Calculated properties

| Formula | Symmetry | Case | Theory | Remark | Result |
|---|---|---|---|---|---|
| La<sub>3</sub>SbS<sub>6</sub> | No. 36 | substitutional Zr impurity at the La site (Zr<sub>La</sub>), 8b position, fractional coordinates 0.19, 0.4, 0.08, optimal growth conditions for forming the defect | r²SCAN+rVV10 with HSE06 band edges | - | defect formation energy at the valence band maximum (q = +1) 0.03 eV; defect formation energy at the valence band maximum (q = -1) 3.00 eV |
| Sr<sub>2</sub>HfGeO<sub>6</sub> | No. 123 | (100) surface, Sr<sub>2</sub>O<sub>2</sub>-terminated, with HfGeO<sub>4</sub> beneath, from the bulk band edges | r²SCAN | - | ionization potential (IP) 4.30 eV |
| LuPS<sub>4</sub> (lutetium thiophosphate) | No. 14 | (100) surface, S-terminated, with S and S beneath | r²SCAN+rVV10 | - | change in distance of the outermost S atoms from the slab midplane on relaxation 0.00 angstrom |
| BaSrMnSe<sub>3</sub> | No. 62 | (101) surface, Mn-terminated, with 3 Se beneath | r²SCAN+rVV10 | - | change in distance of the outermost Mn atoms from the slab midplane on relaxation -0.36 angstrom |
| ordered Hg<sub>0.5</sub>Zn<sub>0.5</sub>Te | No. 115 | substitutional La impurity at the Hg site (La<sub>Hg</sub>) | r²SCAN+rVV10 with HSE06 band edges | - | (1+/0) thermodynamic transition level above the valence band edge 0.96 eV; donor ionization energy (1+/0) 0.00 eV |
| Ruddlesden–Popper Sr3Ti2O7 | I4/mmm | N on O's site, site 8g at 0 0.5 0.1 | r²SCAN with HSE06 band edges | - | (3+/2+) thermodynamic transition level above the valence band edge 1.13 eV; (3+/2+) thermodynamic transition level below the conduction band edge 2.31 eV |
| ordered Ge<sub>0.75</sub>Si<sub>0.25</sub>O<sub>2</sub> | No. 154 | vacancy on the O sublattice (V<sub>O</sub>), crystallographic site 6c, frac. coords. [0.19, 0.55, 0.92] | r²SCAN with HSE06 band edges | further charges may be stable | no. of unpaired electrons for defect charge +2 0.00; no. of unpaired electrons for defect charge 0 0.00; no. of unpaired electrons for defect charge -1 1 |
| Y<sub>2</sub>ZnO<sub>4</sub> | No. 12 | (311) surface, terminated by 2 Y, with ZnO<sub>4</sub> beneath, from the bulk band edges | HSE06 | - | ionization potential (IP) 5.86 eV |
| marcasite iron ditelluride | No. 58 | substitutional O impurity at the Te site (O<sub>Te</sub>) | r²SCAN with HSE06 band edges | further charges may be stable | no. of unpaired electrons for defect charge +1 3; no. of unpaired electrons for defect charge -1 1 |
| SrF<sub>2</sub> (strontium fluoride) | - | V<sub>Sr</sub> migration, fluorite-type, doubly negative | RPA+ on r²SCAN's orbitals | not checked against measurements | single-hop diffusion barrier at the shortest hop distance of 4.09 Å 2.30 eV |
| AlAsO<sub>4</sub> (aluminum arsenate) | No. 82 | (100) surface, O-terminated, with O and AlAs beneath, from the bulk band edges | r²SCAN | - | electron affinity χ 5.12 eV |
| rutile tin dioxide | No. 136 | vacancy–In complex (V<sub>O</sub>–In<sub>Sn</sub>) | r²SCAN | at or just beyond a band edge in HSE06 | (1+/1-) thermodynamic transition level above the valence band edge 1.88 eV |
| V<sub>2</sub>WO<sub>8</sub> | No. 8 | interstitial H atom (H<sub>i</sub>) | r²SCAN with HSE06 band edges | further charges may be stable | no-phonon line energy for hole trapping by the defect in charge state 0 2.44 eV; Franck–Condon shift for hole capture at charge 0 0.59 eV; mean energy of the phonons coupled to hole capture by a centre of charge 0 81 meV; lower-bound Huang-Rhys factor for capture of a hole by the defect with charge 0 7.3; classical barrier ΔE<sub>b</sub> for non-radiative hole capture in the 0 charge state 1.44 eV; photoluminescence peak energy for radiative recombination of a valence-band hole with the defect in charge state 0 1.85 eV |
| La<sub>2</sub>Ag<sub>2</sub>O<sub>2</sub>TeSe | No. 99 | substitutional F impurity at the Se site (F<sub>Se</sub>) | r²SCAN with HSE06 band edges | - | PL band width W(300 K) for electron capture by the 0 state 0.36 eV |
| Nb<sub>5</sub>GaSn<sub>2</sub> | No. 140 | dilute solid solution of lanthanum | r²SCAN | it replaces Nb; with a chemical potential of -0.39 eV for the replaced atom | E<sub>sol</sub> relative to the pure solute element 1.33 eV |
| BaSrGa3 | Cmcm | (010) surface, ending in Ba over Ga | r²SCAN | - | work function 2.11 eV |